Simulation summary

Nb4 Ta3 Zr1 (P4/mmm, tetragonal) / r2SCAN+SOC / electronic DOS in a window of about ±0.4 eV centered on the Fermi energy: 1.440 states/eV per atom
C3 Mo1 Ti2 W1 (P1, triclinic), Mo-site Nb (Nb_Mo), on 1 of 4 sublattice sites / r2SCAN+SOC (remark: doubtful: it includes the strain energy of another functional's geometry) / ΔE_sub: -0.68 eV
F6 Mg1 Rb2 Zn1 (P4/mmm, tetragonal), neutral Mg self-interstitial (Mg_i), supercell size: 30 atoms, reference: pure elements / PBEsol / E_f: 1.42 eV
Mo6 Nb1 Ti1 (P4/mmm, tetragonal), Mo-site Mn (Mn_Mo) (site 2 of 3), on 1 of 24 sublattice sites / r2SCAN / lattice constant a: 4.463 Å / lattice constant c: 6.307 Å / mean dopant–neighbour distance over the 8 closest atoms: 2.696 Å / change in average atomic volume: -0.994 %
Ba3 I2 Si1(010) (Fddd, orthorhombic), t_film = 10.4 Å / HSE06 / EA: 1.96 eV
Co3 Ge1 Si2 (P-3m1, trigonal) / HSE06 / net magnetization: 0.47 μB/atom
hcp Al (P63/mmc), Nb substituting for Al, 5.56% Nb / HSE06 (remark: doubtful: the k-mesh, or the interpolation on it, may be too coarse) / electronic DOS in a window of about ±0.4 eV centered on the Fermi energy: 0.315 states/eV per atom
As2 La1 Mg1 Ni2 (P-3m1, trigonal) / PBEsol (remark: without LO-TO splitting) / maximum zone-center phonon frequency (no LO-TO splitting): 287 cm⁻¹
ScTiIr (Pnma), (010) surface, 8.6 Å film / PBEsol / electronic DOS in a window of about ±0.2 eV centered on the Fermi energy: 1.233 states/eV per atom
Cu2 La1 Mg1 Si2 (C2/m, monoclinic), neutral antisite Mg on the Si sublattice (Mg_Si), 24-atom host supercell / PBEsol (remark: doubtful: it relaxed to a cell whose proportions differ from the given one's by over 8%) / electronic DOS in a window of about ±0.4 eV centered on the Fermi energy: 0.345 states/eV per atom
Ru1 Ta1 V2 (F-43m, cubic), neutral Ta monovacancy (v_Ta), 32-atom host supercell / r2SCAN+SOC / electronic DOS in a window of about ±0.4 eV centered on the Fermi energy: 0.863 states/eV per atom
Y4PtAl3 (Pmm2), Cu substituting for Pt, 1 in 4 / HSE06 / ΔE_sub: 2.39 eV